- Rh2Si (Pnma, #62), (010) surface plane, slab thickness = 7.8 Å: SCAN+rVV10 (remark: doubtful: it includes the strain energy of another functional's geometry) surface energy 2.56 J/m2
- HfZrBi (I4mm, #107), (110) surface plane, slab thickness = 10.6 Å: MACE-MPA-0 (machine-learned potential) surface energy 1.06 J/m2